With PBE, we obtain for bismuth-I an a of 4.589 Å and a c-axis lattice parameter of 12.12 Å. As measured, Bi (R-3m) has a = 4.546, c = 11.862 Å (hexagonal axes, 298 K, asymmetric X-ray film method).
With PBE+D3(BJ), we obtain for Bi2Sb2S3Te3 (Cm) an a of 19.41 Å, a cell length b of 4.141 Å, a c-axis lattice parameter of 7.169 Å, a ρ_calc of 6.613 g/cm^3, a mean nearest-neighbour distance of 2.824 Å and an interaxial angle β in the conventional cell of 96.28 degrees.
Calculations on an aluminum-on-tin substitution (site 1 of 3) in rhombohedral Sn3Si5 (R3m, rhombohedral) (1 out of 12) with PBE yield an a of 4.157 Å, a c-axis lattice parameter of 41.08 Å, an average distance from the dopant site to its 4 nearest neighbors of 2.522 Å and a relative change in mean atomic volume of -1.261 %.
Calculations on tetragonal AlHf2VO8 (I-4, tetragonal) with PBE yield an a of 4.889 Å and a c-axis lattice parameter of 10.45 Å.